Crystal	Space group	Case	Functional	Remark	Result
4H-SiC	-	Ru_i center, 4H polytype, charge +1, spin 1/2, about Cs symmetry, nucleus: C with 4 Si at 1.84 to 2.02 Å and 1 Ru at 2.21 Å, 2.21 Å from the atom with the most spin	hybrid DFT (HSE06)	-	isotropic ¹³C hyperfine coupling a 16.0 MHz; axial ¹³C hyperfine coupling b (A∥ = a + 2b) 3.10 MHz; net spin on the atom (in its Voronoi cell) 0.031 electrons; net s spin on the atom (in its PAW sphere) 0.002 electrons; net p spin on the atom (in its PAW sphere) 0.007 electrons
C	Fd-3m	Cd on C's site, charge -1, spin 1/2, about C3v symmetry, nucleus: C with 4 C at 1.54 to 1.57 Å, 4.7 Å from the atom with the most spin, mean of 3 alike	r2SCAN on HSE06 geometries	in a test radical the isotropic part was over 25% off the all-electron value	isotropic ¹³C hyperfine coupling a 5.49 MHz; axial ¹³C hyperfine coupling b (A∥ = a + 2b) 0.46 MHz